Calculated properties

| Compound | System | Theory | Remark | Ferroelectric displacement of the metal cations along the M–O chain axis [Å] |
|---|---|---|---|---|
| single layer of NbOI2-type TaOI2 | polar initial guess, then relaxed | r²SCAN | the same calculation in r2SCAN+rVV10 missed its lab check; it has no polar well | 0.000 |